According to r2SCAN with spin–orbit coupling, holes in MgInF3 (C2/m) has a Seebeck coefficient at 900 K (doping 1e+18 per cm³) of 777 μV/K, a Seebeck coefficient at 900 K (doping 1e+19 per cm³) of 578 μV/K, a Seebeck coefficient at 900 K (doping 1e+20 per cm³) of 380 μV/K and a Seebeck coefficient at 900 K (doping 1e+21 per cm³) of 184 μV/K.
At the HSE06 with spin–orbit coupling level, holes in ordered Mg0.5Hg0.5Se0.5S0.5 (R3m) shows a Seebeck coefficient at 900 K (doping 1e+18 per cm³) of 632 μV/K, a Seebeck coefficient at 900 K (doping 1e+19 per cm³) of 439 μV/K, a Seebeck coefficient at 900 K (doping 1e+20 per cm³) of 251 μV/K and a Seebeck coefficient at 900 K (doping 1e+21 per cm³) of 110 μV/K.
According to r2SCAN with spin–orbit coupling, holes in zinc succinate (C2/c) (remark: The holes are so heavy that they may hop rather than move in bands, which the calculation assumes) has a Seebeck coefficient at 900 K (doping 1e+18 per cm³) of 907 μV/K, a Seebeck coefficient at 900 K (doping 1e+19 per cm³) of 709 μV/K, a Seebeck coefficient at 900 K (doping 1e+20 per cm³) of 510 μV/K and a Seebeck coefficient at 900 K (doping 1e+21 per cm³) of 312 μV/K.
At the r2SCAN with spin–orbit coupling level, holes in AgCu2NbSe4 (P-42m) shows a Seebeck coefficient at 900 K (doping 1e+18 per cm³) of 702 μV/K, a Seebeck coefficient at 900 K (doping 1e+19 per cm³) of 506 μV/K, a Seebeck coefficient at 900 K (doping 1e+20 per cm³) of 312 μV/K and a Seebeck coefficient at 900 K (doping 1e+21 per cm³) of 143 μV/K.
According to r2SCAN with spin–orbit coupling, holes in In6TeO12 (R-3) (remark: The holes are so heavy that they may hop rather than move in bands, which the calculation assumes) has a Seebeck coefficient at 900 K (doping 1e+18 per cm³) of 920 μV/K, a Seebeck coefficient at 900 K (doping 1e+19 per cm³) of 722 μV/K, a Seebeck coefficient at 900 K (doping 1e+20 per cm³) of 524 μV/K and a Seebeck coefficient at 900 K (doping 1e+21 per cm³) of 326 μV/K.
According to r2SCAN with spin–orbit coupling, electron carriers in alpha-zinc diphosphide has a Seebeck coefficient at 900 K (doping 1e+18 per cm³) of -668 μV/K, a Seebeck coefficient at 900 K (doping 1e+19 per cm³) of -470 μV/K, a Seebeck coefficient at 900 K (doping 1e+20 per cm³) of -276 μV/K and a Seebeck coefficient at 900 K (doping 1e+21 per cm³) of -120 μV/K.
At the HSE06 with spin–orbit coupling level, electrons in Ba3V4O13 (C2/c) (remark: The electrons are so heavy that they may hop rather than move in bands, which the calculation assumes) shows a Seebeck coefficient at 900 K (doping 1e+18 per cm³) of -764 μV/K, a Seebeck coefficient at 900 K (doping 1e+19 per cm³) of -565 μV/K, a Seebeck coefficient at 900 K (doping 1e+20 per cm³) of -366 μV/K and a Seebeck coefficient at 900 K (doping 1e+21 per cm³) of -158 μV/K.
According to r2SCAN with spin–orbit coupling, electron carriers in CaAlSiH (P3m1) (remark: The undoped crystal's own electrons and holes change the coefficient by 10 μV/K or more up to 10¹⁸ per cm³ at 600 K and up to 10¹⁹ at 900 K, and the second set's often at heavier doping and lower temperature too. Those values hang on the gap, and on giving electrons and holes the same relaxation time. r2SCAN usually makes a gap too narrow. HSE06 gives these bands a gap of 0.89 eV) has a Seebeck coefficient at 900 K (doping 1e+18 per cm³) of -286 μV/K, a Seebeck coefficient at 900 K (doping 1e+19 per cm³) of -445 μV/K, a Seebeck coefficient at 900 K (doping 1e+20 per cm³) of -270 μV/K and a Seebeck coefficient at 900 K (doping 1e+21 per cm³) of -99 μV/K.
At the r2SCAN with spin–orbit coupling level, holes in CuNbO3 (P21/c) (remark: The undoped crystal's own electrons and holes change the coefficient by 10 μV/K or more up to 10¹⁸ per cm³ at 600 K and up to 10²⁰ at 900 K, and the second set's often at heavier doping and lower temperature too. Those values, of which some even have their sign reversed, hang on the gap, and on giving electrons and holes the same relaxation time. r2SCAN usually makes a gap too narrow. HSE06 gives these bands a gap of 1.80 eV) shows a Seebeck coefficient at 900 K (doping 1e+18 per cm³) of -409 μV/K, a Seebeck coefficient at 900 K (doping 1e+19 per cm³) of -127 μV/K, a Seebeck coefficient at 900 K (doping 1e+20 per cm³) of 412 μV/K and a Seebeck coefficient at 900 K (doping 1e+21 per cm³) of 242 μV/K.
According to HSE06 with spin–orbit coupling, holes in TaP (I41md) has a Seebeck coefficient at 900 K (doping 1e+18 per cm³) of -19 μV/K, a Seebeck coefficient at 900 K (doping 1e+19 per cm³) of -16 μV/K, a Seebeck coefficient at 900 K (doping 1e+20 per cm³) of 13 μV/K and a Seebeck coefficient at 900 K (doping 1e+21 per cm³) of 62 μV/K.
At the r2SCAN with spin–orbit coupling level, electron carriers in cubic strontium difluoride shows a Seebeck coefficient at 900 K (doping 1e+18 per cm³) of -554 μV/K, a Seebeck coefficient at 900 K (doping 1e+19 per cm³) of -357 μV/K and a Seebeck coefficient at 900 K (doping 1e+20 per cm³) of -172 μV/K.
At the r2SCAN with spin–orbit coupling level, electron carriers in disodium selenate (Fddd) shows a Seebeck coefficient at 900 K (doping 1e+18 per cm³) of -557 μV/K, a Seebeck coefficient at 900 K (doping 1e+19 per cm³) of -360 μV/K and a Seebeck coefficient at 900 K (doping 1e+20 per cm³) of -175 μV/K.
At the HSE06 with spin–orbit coupling level, electron carriers in potassium lanthanum sulfide (R-3m) shows a Seebeck coefficient at 900 K (doping 1e+18 per cm³) of -687 μV/K, a Seebeck coefficient at 900 K (doping 1e+19 per cm³) of -489 μV/K, a Seebeck coefficient at 900 K (doping 1e+20 per cm³) of -294 μV/K and a Seebeck coefficient at 900 K (doping 1e+21 per cm³) of -120 μV/K.
At the r2SCAN with spin–orbit coupling level, electron carriers in wurtzite-derived Zn2PN3 shows a Seebeck coefficient at 900 K (doping 1e+18 per cm³) of -496 μV/K, a Seebeck coefficient at 900 K (doping 1e+19 per cm³) of -301 μV/K and a Seebeck coefficient at 900 K (doping 1e+20 per cm³) of -128 μV/K.
At the r2SCAN with spin–orbit coupling level, holes in Cd2ZnS3 (Imm2) shows a Seebeck coefficient at 900 K (doping 1e+18 per cm³) of 742 μV/K, a Seebeck coefficient at 900 K (doping 1e+19 per cm³) of 544 μV/K, a Seebeck coefficient at 900 K (doping 1e+20 per cm³) of 348 μV/K and a Seebeck coefficient at 900 K (doping 1e+21 per cm³) of 167 μV/K.
At the HSE06 with spin–orbit coupling level, electron carriers in Sr4Mg3F14 (P-62m) shows a Seebeck coefficient at 900 K (doping 1e+18 per cm³) of -554 μV/K, a Seebeck coefficient at 900 K (doping 1e+19 per cm³) of -357 μV/K and a Seebeck coefficient at 900 K (doping 1e+20 per cm³) of -172 μV/K.
At the HSE06 with spin–orbit coupling level, holes in ordered AgGaTe0.5Se1.5 (C2) shows a Seebeck coefficient at 900 K (doping 1e+18 per cm³) of 647 μV/K, a Seebeck coefficient at 900 K (doping 1e+19 per cm³) of 450 μV/K, a Seebeck coefficient at 900 K (doping 1e+20 per cm³) of 266 μV/K and a Seebeck coefficient at 900 K (doping 1e+21 per cm³) of 120 μV/K.
At the HSE06 with spin–orbit coupling level, holes in Li5SbO5 (C2/m) shows a Seebeck coefficient at 900 K (doping 1e+18 per cm³) of 848 μV/K, a Seebeck coefficient at 900 K (doping 1e+19 per cm³) of 650 μV/K, a Seebeck coefficient at 900 K (doping 1e+20 per cm³) of 452 μV/K and a Seebeck coefficient at 900 K (doping 1e+21 per cm³) of 259 μV/K.
At the r2SCAN with spin–orbit coupling level, electrons in AlSiTe (R-3m) (remark: The undoped crystal's own electrons and holes change the coefficient by 10 μV/K or more up to 10¹⁸ per cm³ at 900 K, and the second set's often at heavier doping and lower temperature too. Those values hang on the gap, and on giving electrons and holes the same relaxation time. r2SCAN usually makes a gap too narrow. HSE06 gives these bands a gap of 1.44 eV) shows a Seebeck coefficient at 900 K (doping 1e+18 per cm³) of -714 μV/K, a Seebeck coefficient at 900 K (doping 1e+19 per cm³) of -543 μV/K, a Seebeck coefficient at 900 K (doping 1e+20 per cm³) of -346 μV/K and a Seebeck coefficient at 900 K (doping 1e+21 per cm³) of -160 μV/K.
According to HSE, electron carriers in BaErCuS3 (Cmcm) has a Seebeck coefficient at 900 K (doping 1e+18 per cm³) of -565 μV/K, a Seebeck coefficient at 900 K (doping 1e+19 per cm³) of -368 μV/K and a Seebeck coefficient at 900 K (doping 1e+20 per cm³) of -181 μV/K.
At the HSE06 with spin–orbit coupling level, holes in Ag3Sc3ZrS8 (R-3m) shows a Seebeck coefficient at 900 K (doping 1e+18 per cm³) of 744 μV/K, a Seebeck coefficient at 900 K (doping 1e+19 per cm³) of 545 μV/K, a Seebeck coefficient at 900 K (doping 1e+20 per cm³) of 347 μV/K and a Seebeck coefficient at 900 K (doping 1e+21 per cm³) of 152 μV/K.
According to HSE06 with spin–orbit coupling, holes in HgCdTe2 (P3m1) has a Seebeck coefficient at 900 K (doping 1e+18 per cm³) of -111 μV/K, a Seebeck coefficient at 900 K (doping 1e+19 per cm³) of 310 μV/K, a Seebeck coefficient at 900 K (doping 1e+20 per cm³) of 212 μV/K and a Seebeck coefficient at 900 K (doping 1e+21 per cm³) of 72 μV/K.
At the r2SCAN with spin–orbit coupling level, electrons in Ag2GeS3 (Cc) (remark: The undoped crystal's own electrons and holes change the coefficient by 10 μV/K or more up to 10¹⁸ per cm³ at 900 K, and the second set's often at heavier doping and lower temperature too. Those values hang on the gap, and on giving electrons and holes the same relaxation time. r2SCAN usually makes a gap too narrow. HSE06 gives these bands a gap of 1.54 eV) shows a Seebeck coefficient at 900 K (doping 1e+18 per cm³) of -401 μV/K, a Seebeck coefficient at 900 K (doping 1e+19 per cm³) of -236 μV/K and a Seebeck coefficient at 900 K (doping 1e+20 per cm³) of -96 μV/K.
According to r2SCAN with spin–orbit coupling, holes in BaAu2F12 (P-4m2) (remark: The holes are so heavy that they may hop rather than move in bands, which the calculation assumes) has a Seebeck coefficient at 900 K (doping 1e+18 per cm³) of 812 μV/K, a Seebeck coefficient at 900 K (doping 1e+19 per cm³) of 614 μV/K, a Seebeck coefficient at 900 K (doping 1e+20 per cm³) of 416 μV/K and a Seebeck coefficient at 900 K (doping 1e+21 per cm³) of 216 μV/K.
At the r2SCAN with spin–orbit coupling level, holes in Y3SbO7 (Cmcm) shows a Seebeck coefficient at 900 K (doping 1e+18 per cm³) of 727 μV/K, a Seebeck coefficient at 900 K (doping 1e+19 per cm³) of 529 μV/K, a Seebeck coefficient at 900 K (doping 1e+20 per cm³) of 332 μV/K and a Seebeck coefficient at 900 K (doping 1e+21 per cm³) of 151 μV/K.
At the r2SCAN with spin–orbit coupling level, electron carriers in divanadium pentoxide (Pnma) shows a Seebeck coefficient at 900 K (doping 1e+18 per cm³) of -797 μV/K, a Seebeck coefficient at 900 K (doping 1e+19 per cm³) of -599 μV/K, a Seebeck coefficient at 900 K (doping 1e+20 per cm³) of -401 μV/K and a Seebeck coefficient at 900 K (doping 1e+21 per cm³) of -203 μV/K.
According to r2SCAN with spin–orbit coupling, electron carriers in K2Ni3S4 (Fddd) (remark: The undoped crystal's own electrons and holes change the coefficient by 10 μV/K or more up to 10¹⁹ per cm³ at 900 K, and the second set's often at heavier doping and lower temperature too. Those values hang on the gap, and on giving electrons and holes the same relaxation time. r2SCAN usually makes a gap too narrow. HSE06 gives these bands a gap of 2.20 eV) has a Seebeck coefficient at 900 K (doping 1e+18 per cm³) of -402 μV/K, a Seebeck coefficient at 900 K (doping 1e+19 per cm³) of -525 μV/K, a Seebeck coefficient at 900 K (doping 1e+20 per cm³) of -366 μV/K and a Seebeck coefficient at 900 K (doping 1e+21 per cm³) of -166 μV/K.
At the r2SCAN with spin–orbit coupling level, holes in La3ONS2 (C2/m) shows a Seebeck coefficient at 900 K (doping 1e+18 per cm³) of 810 μV/K, a Seebeck coefficient at 900 K (doping 1e+19 per cm³) of 612 μV/K, a Seebeck coefficient at 900 K (doping 1e+20 per cm³) of 413 μV/K and a Seebeck coefficient at 900 K (doping 1e+21 per cm³) of 213 μV/K.
According to HSE06 with spin–orbit coupling, holes in Ca3GeN3 (R-3) has a Seebeck coefficient at 900 K (doping 1e+18 per cm³) of 719 μV/K, a Seebeck coefficient at 900 K (doping 1e+19 per cm³) of 544 μV/K, a Seebeck coefficient at 900 K (doping 1e+20 per cm³) of 346 μV/K and a Seebeck coefficient at 900 K (doping 1e+21 per cm³) of 152 μV/K.
According to r2SCAN with spin–orbit coupling, holes in ordered MoSe1.5S0.5 (P3m1) (remark: The undoped crystal's own electrons and holes change the coefficient by 10 μV/K or more up to 10¹⁹ per cm³ at 900 K, and the second set's often at heavier doping and lower temperature too. Those values hang on the gap, and on giving electrons and holes the same relaxation time. r2SCAN usually makes a gap too narrow. HSE06 gives these bands a gap of 1.19 eV) has a Seebeck coefficient at 900 K (doping 1e+18 per cm³) of 167 μV/K, a Seebeck coefficient at 900 K (doping 1e+19 per cm³) of 421 μV/K, a Seebeck coefficient at 900 K (doping 1e+20 per cm³) of 247 μV/K and a Seebeck coefficient at 900 K (doping 1e+21 per cm³) of 112 μV/K.
According to r2SCAN with spin–orbit coupling, holes in Ag3NSeO3 (R3c) (remark: The undoped crystal's own electrons and holes change the coefficient by 10 μV/K or more up to 10¹⁹ per cm³ at 900 K, and the second set's often at heavier doping and lower temperature too. Those values, of which some even have their sign reversed, hang on the gap, and on giving electrons and holes the same relaxation time. r2SCAN usually makes a gap too narrow. HSE06 gives these bands a gap of 1.84 eV) has a Seebeck coefficient at 900 K (doping 1e+18 per cm³) of -245 μV/K, a Seebeck coefficient at 900 K (doping 1e+19 per cm³) of 536 μV/K, a Seebeck coefficient at 900 K (doping 1e+20 per cm³) of 417 μV/K and a Seebeck coefficient at 900 K (doping 1e+21 per cm³) of 219 μV/K.
According to HSE06 with spin–orbit coupling, holes in C4H7InO5 (Cmcm) has a Seebeck coefficient at 900 K (doping 1e+18 per cm³) of 753 μV/K, a Seebeck coefficient at 900 K (doping 1e+19 per cm³) of 555 μV/K, a Seebeck coefficient at 900 K (doping 1e+20 per cm³) of 357 μV/K and a Seebeck coefficient at 900 K (doping 1e+21 per cm³) of 162 μV/K.